Calculated properties

Within RPBE on r2SCAN geometries, Sn-for-Zr substitution in amorphous Zr41Si11N48 (mean over sites) (remark: not checked against measurements; a learned potential made the glass) is found to have a substitution energy relative to bulk Sn and bulk Zr of 4.15 eV.
CF2 on GaAs(100)(2×2) terminated by As dimers carrying one H per dimer (coverage 0.78 per nm², intact) was studied in ωB97M-V//r2SCAN+rVV10 (remark: not checked against measurements; at best metastable, as a reacted form is lower in r2SCAN+rVV10; a bond of the surface opens), where its adsorption energy E_ads (negative = exothermic) equals -1.20 eV.
A surface Mo atom (bonded to 10 Mo, and to O of the adsorbate; 0.1 Å above the adsorbate-free surface's top heavy atom; one of 3 alike) beside intact adsorbed Hf(OiPr)4 on bare Mo(110) (coverage 0.65 per nm²) was studied in r2SCAN+rVV10, where its shortest Mo-Mo bond distance equals 2.72 Å, its longest Mo-Mo bond distance equals 3.21 Å and its Mo(surface)-O(adsorbate) bond distance equals 2.19 Å.
An N atom (bonded to 2 C and Si) of intact adsorbed SiH2(NEt2)2 on a-Al2O3 with OH coverage of 7.2 nm⁻² (coverage 0.45 per nm²) was studied in r2SCAN on r2SCAN+rVV10 geometries (remark: one small patch, and a learned potential made the glass; the surface is metastable, as it has a lower form), where its ground-state QTAIM charge of N equals -1.57 e, its Bader charge on N in the core-hole state, including the charge of the hole equals -1.34 e and its ΔN_Bader of the adsorbate (core-hole state minus ground state, overestimates charge transfer) equals 0.09.
A Ti substitutional on Hf in ferroelectric orthorhombic HfO2 (charge +1, spin 1/2, about C1 symmetry, nucleus: Ti with 7 O at 1.89 to 2.26 Å, part of the defect, 2.14 Å from the atom with the most spin) was studied in r2SCAN on HSE06 geometries (remark: transition-metal guests' couplings missed their lab check; a lower, rearranged state exists; much of the isotropic part may be the PAW potential's error; the electron may be partly the host's own; the orbital term is left out, and may be large; in a test radical the isotropic part was over 25% off the all-electron value), where its ⁴⁷Ti isotropic hyperfine coupling constant equals 5.35 MHz.
Within r2SCAN+rVV10//rev-vdW-DF2, the CH3CHCH3* → CH3CCH3* + H* step on a θ-CuAl2(101) slab with mixed Al/Cu termination (remark: the same calculation in rev-vdW-DF2 missed its lab check) is found to have an ETS − EIS, with the adsorbed reactant as initial state of 1.21 eV.
Within r²SCAN, the 17 O atoms (those within 4 Å of the defect) at an O vacancy with one H 2.6 Å away (charge -1; as H on metal; the missing O was bonded to 3 Ga; the metals nearest to the vacant site are Ga at 1.4 Å, Ga at 1.6 Å, Ga at 2.2 Å, Ga at 3.4 Å and Zn at 3.4 Å) in amorphous Ga-Zn-O with Ga:Zn = 2:1 (remark: not checked against measurements; a learned potential made the glass; metals trap two of the electrons; without the cell's charged background, about 0.2 eV higher per unit of positive charge) is found to have a mean O 1s ΔBE (initial state, same atoms, defective minus defect-free) of -0.25 eV.
An Au substitutional on In in cubic In2O3 (S6-symmetric In site, neutral, 1e20 defects/cm³) was studied in HSE06 (partly with r2SCAN force constants) + T-matrix and Boltzmann transport (remark: the same calculation in r2SCAN missed its lab check), where its mean phonon-defect scattering rate at 0.5 THz (mass perturbation only) equals 0.0077 ns⁻¹, its mean phonon-defect scattering rate at 1 THz (mass perturbation only) equals 0.14 ns⁻¹, its mean phonon-defect scattering rate at 1.5 THz (mass perturbation only) equals 0.91 ns⁻¹, its mean phonon-defect scattering rate at 2 THz (mass perturbation only) equals 5.1 ns⁻¹, its mean phonon-defect scattering rate at 3 THz (mass perturbation only) equals 37 ns⁻¹ and its mean phonon-defect scattering rate at 4 THz (mass perturbation only) equals 27 ns⁻¹.
monoclinic (P21/c) ZrO2 with Ge on 6.25% of the cation sites and Ti on 6.25% of the cation sites (stress-free, one quasi-random Zr28Ge2Ti2O64 cell) was studied in r²SCAN (remark: not checked against measurements), where its mean optical dielectric constant equals 4.91.
Within HISS, an O vacancy with added 2 F near the interface of Si4O5N2 on Si(001) (0.6 Å into the Si from interface 2) (remark: one site in one model; a metastable level in HSE06; a nearby site is lower; a lower state of another sort isn't counted; the same calculation in HSE06 missed its lab check) is found to have an E(+2/+1) − EV, with EV of Si of 0.20 eV.
Within harmonic transition-state theory on r2SCAN+rVV10//rev-vdW-DF2, N2* → 2 N* on NH-precovered Ir(111) (7.8 NH/nm²) (1.03 nm² cell) (remark: the same calculation in rev-vdW-DF2 missed its lab check on clean surfaces' barriers; the layer rearranges into a higher form than its reference, and a lower one may exist; the layer has a lower arrangement that the search missed) is found to have a log10 k_fwd (s⁻¹) at 200 °C of -26.2, a log10 k_fwd (s⁻¹) at 300 °C of -19.5 and a log10 k_fwd (s⁻¹) at 400 °C of -14.8.
Within BEEF-vdW on rev-vdW-DF2 geometries, an ordered monolayer of the carboxylic acid C7HF5O2 (R-COOH → RCOO* + H*, R = pentafluorophenyl, H* on a surface anion) on pristine (10-10) face of GaN (4.06 molecules per nm², 2 per cell) (remark: this kind of calculation missed its lab check; such changes were mostly too negative) is found to have a coating-induced vacuum level shift without band bending of 0.57 eV.
Within r2SCAN ΔSCF on r2SCAN+rVV10 geometries, an O atom (bonded to C; O-C 1.14 Å) of intact adsorbed Ni(CO)4 on bare NiSi (010) substrate (Pnma axes, b < a, c) (coverage 0.89 per nm²) (remark: not checked against measurements; the thin slab distorts; the surface is metastable, as it has a lower form; partly dissociated, with a bond stretched by over 18%; at best metastable, as a reacted form is lower; a charge-transfer final state, so the main line may lie higher) is found to have an O 1s binding energy shift relative to O bonded to C in gas-phase Ni(CO)4 (work function of the adsorbate-free surface added) of -2.35 eV and an O 1s BE shift due to final-state effects, referenced to O bound to C in Ni(CO)4 vapor (WF of the adsorbate-free surface added to the BE) of -2.62 eV.
Within r²SCAN, O interstitial near the Si(001) interface with HfSiO4 (7.1 Å into the amorphous HfSiO4 from interface 2, the lower (001) face of Si against HfSiO4, bonded to 1 Hf + 1 O at charge 0, bonded to 1 Hf + 1 Si at charge -2) (remark: one site in one model; one charge is only metastable; the same calculation in HSE06 missed its lab check) is found to have an E(0/-2) − EV, with EV of Si of -1.80 eV.
Within r²SCAN, an O atom (bonded to 1 In, 2 Ga and 1 Zn; 3.80 Å from the defect) at interstitial H (charge -1; as a hydroxyl; nearest metals Zn at 2.3 Å, Zn at 2.4 Å, In at 2.6 Å, Ga at 2.6 Å and Ga at 2.7 Å) in amorphous In-Ga-Zn-O (In:Ga:Zn = 2:3:1) (remark: such values missed their lab check; a learned potential made the glass; metals trap two of the electrons, and in HSE06 such forms are almost never as stable as charge +1; includes a lasting rearrangement of the glass) is found to have a ¹⁷O quadrupole coupling C_Q (eQV_zz/h) of -1.93 MHz and a quadrupolar asymmetry parameter ηQ of 0.76.
the transition state of the gas-phase reaction HfCp2Cl2 + cyclo[CH2SiH2CH2SiH2] → Hf(CH2SiH2CH2SiH2Cl)Cp2Cl (singlet path; second reactant: a molecular model of a carbosilane ring of two Si; surface modeled: a low-k organosilicate) was studied in ωB97X-D3(BJ) (remark: another of the model's groups binds in the highest saddle, which may lie too low), where its r(Hf–Cl) for the bond being broken equals 4.09 Å, its Hf–Cl Mayer BO (bond being broken) equals 0.09, its r(Si–C) for the bond being broken equals 1.99 Å, its Si–C Mayer BO (bond being broken) equals 0.84, its r(Hf–C) for the bond being formed equals 3.26 Å and its MBO(Hf···C) for the bond being formed equals 0.15.
Ru at the Mo(110)/Si-terminated 3C-SiC(111) coincidence interface (one solute atom per 0.84 nm², matched at 6:5 surface cells, rotated by 19.5°, SiC strained by 2.3% and 0.2%) was studied in r²SCAN (remark: not checked against measurements; an idealized interface, with no sites tried inside the SiC), where its minimum segregation energy over all sites, relative to a substitutional site in bulk Mo (negative if bound) equals -0.71 eV.
Within r2SCAN on r2SCAN+rVV10 geometries, a Si atom (in C6H18ClInSbSi2; bonded to 3 C and Sb; one of 2 alike) of the adsorbed product of the step O-InCl2* + Sb(SiMe3)3 → O-InCl(Sb(SiMe3)2)* + SiMe3Cl (earlier: InCl3 monomer binds at O-H and loses Cl as HCl) on low-cristobalite SiO2 (101) facet terminated by single silanols at 4.9/nm² (coverage 0.61 per nm²) (remark: the product may have lower forms; less sure, as electrons probably drifted into a level that the hole pulls down) is found to have a Bader charge on Si in the core-hole state, including the charge of the hole of 1.22 e and a ΔN_Bader of the adsorbate (core-hole state minus ground state, overestimates charge transfer) of 0.09.
An Ir substitutional on Al in wurtzite AlN (charge -1, spin 3/2, about C3v symmetry, nucleus: Al with 4 N at 1.84 to 1.91 Å, 3.01 Å from the atom with the most spin, mean of 3 alike) was studied in DD-PBE0 on HSE06 geometries (remark: the isotropic part lacks core polarization), where its isotropic component of the aluminum-27 hyperfine interaction equals 3.89 MHz and its axial part b of the aluminum-27 hyperfine interaction (A∥ = A_iso + 2b) equals 0.56 MHz.
Within HSE, a Ni interstitial paired with Se at a substitutional site in Si-I (net spin 1 μB at charge +1 and 0 μB at charge 0) (remark: such values missed their lab check) is found to have a free-to-bound emission linewidth at 0 K (electron capture in charge state +1) of 0.06 eV and an emission linewidth at 0 K for hole capture by the 0 charge state of 0.06 eV.
Cd on Ge's site in diamond-cubic Ge (space group Fd-3m) (at the measured lattice, charge 0, spin 1, about C3v symmetry, nucleus: Cd with 4 Ge at 2.51 to 2.57 Å, part of the defect, 2.57 Å from the atom with the most spin) was studied in HSE (remark: probably depends on the cell's size; sensitive to the k-mesh; rough, as it's sensitive to the k-mesh; the isotropic part lacks core polarization), where its Fermi contact coupling constant of ¹¹¹Cd equals 98.4 MHz and its anisotropic ¹¹¹Cd hyperfine coupling constant b (A∥ = a + 2b) equals 24.7 MHz.
Within HSE06 on r2SCAN geometries, a Ga atom (neighbours O at 1.84, 1.94, 2.00 and 2.06 Å; H at 1.57 Å; nearest metal Ga at 2.92 Å; 1.57 Å from the defect) at an O vacancy with one H 2.3 Å away (charge 0; as H on metal; the missing O was bonded to 1 In and 2 Ga; the metals nearest to the vacant site are Ga at 1.7 Å, Ga at 2.0 Å, In at 2.2 Å, Zn at 3.1 Å and Ga at 3.2 Å) in amorphous In-Ga-Zn-O (In:Ga:Zn = 1:4:1) (remark: a learned potential made the glass; this form is never the stable one in HSE06) is found to have a site-projected s spin magnetisation (PAW sphere) of -0.004 electrons, a p-electron spin moment of the atom within its PAW sphere of 0.007 electrons and a d contribution to the atomic spin moment inside the PAW sphere of 0.010 electrons.
Within r2SCAN on HSE06 geometries, a Na substitutional on Zn paired with a Cu substitutional on Zn in wurtzite ZnO (space group P6_3mc, no. 186) (charge -1, spin 1/2, about Cs symmetry, nucleus: O with 3 Zn at 1.95 to 1.97 Å and 1 Cu at 2.00 Å, 2.0 Å from the atom with the most spin, mean of 2 alike) is found to have a ¹⁷O CQ of -0.63 MHz and a net unpaired spin inside the atomic Voronoi polyhedron of 0.054 electrons.
Within HSE06 ΔSCF on r2SCAN+rVV10 geometries, a surface In atom (bonded to 2 As, and to 2 O of the adsorbate; 0.7 Å below the adsorbate-free surface's top heavy atom) beside intact adsorbed RuO4 on bare, unpassivated (110) In0.5Ga0.5As (coverage 0.69 per nm²) (remark: its lab check passed, but had no case like this; the alloy is an ordered stand-in; a bond of the surface opens) is found to have an indium 3d5/2 core-electron binding energy shift (ΔCEBE) from the same level in the substrate of 0.49 eV.